Simulation summary

ordered Ta₀.₅Nb₀.₅N in Cm, biaxially strained by -3% in the (010) plane by DFT (r2SCAN) → longest distance from Nb to its first shell of neighbours 2.181 Å, strain normal to the (010) plane 3.903 %
NbMoV2O8 in Pmmm, +0.8% biaxial strain in the (001) plane by DFT (PBE) → longest distance from Nb to its first shell of neighbours 2.002 Å, strain normal to the (001) plane -0.366 %
C1 N4 Nb3 V2 in Amm2 by DFT (r2SCAN) → longest distance from Nb to its first shell of neighbours 2.217 Å
niobium pentoxide in Pmmn, uniaxial [001] strain of -2% by DFT (PBEsol) → longest distance from Nb to its first shell of neighbours 2.201 Å, mean transverse strain 0.335 %
titanium tantalum niobium oxide TiTa₂NbO₈ in Immm by DFT (r2SCAN) → longest distance from Nb to its first shell of neighbours 2.053 Å
ordered Ta₀.₅Nb₀.₅O₂ in Cmmm, at 2.5 gigapascals by DFT (PBEsol) → longest distance from Nb to its first shell of neighbours 2.067 Å, change in volume -0.933 %
hafnium titanium niobium nitride HfTi₂Nb₃N₆ in C2/m, uniaxial [001] strain of -1% by DFT (PBEsol) → longest distance from Nb to its first shell of neighbours 2.265 Å, mean transverse strain 0.303 %
tantalum niobium oxide TaNbO₅ in Pmn2₁, biaxially strained by +1.5% in the (001) plane by DFT-LDA → longest distance from Nb to its first shell of neighbours 2.174 Å, strain normal to the (001) plane -1.271 %
niobium vanadium nitride Nb₂VN₃ in C2/m, biaxially strained by +1% in the (001) plane by DFT (r2SCAN) → longest distance from Nb to its first shell of neighbours 2.239 Å, strain normal to the (001) plane -0.632 %
niobium vanadium nitride Nb₅VN₃ in Cm, biaxially strained by -1.5% in the (001) plane by DFT (PBE) → longest distance from Nb to its first shell of neighbours 2.196 Å, strain normal to the (001) plane 1.260 %
niobium tungsten ruthenium oxide NbWRu₂O₈ in P2/m, biaxially strained by +1.6% in the (100) plane by DFT (PBE) → longest distance from Nb to its first shell of neighbours 2.014 Å, strain normal to the (100) plane -2.431 %
HfZrNb2O8 in Pm, -0.75% uniaxial strain along [001] by DFT (PBEsol) → longest distance from Nb to its first shell of neighbours 2.185 Å, mean transverse strain 0.262 %